Simulation summary

According to PBE+D3, a silicon dopant on an aluminum site (Si_Al) in tetragonal AlKTe₂ (I4/mcm, #140) ((001)-oriented, in-plane biaxial strain of -2%, 1 of 8 sites doped) has a calculated max. energy gap near EF of 1.049 eV and a calculated ε(lowest unoccupied) − ε(highest occupied) of 0.000 eV.

According to vdW-DF-cx, a slab model of the (101̄0) surface of GaN (≈11 Å thick, Ga → In substitution at the outermost Ga sites) has an ionization potential (IP) of 4.72 eV.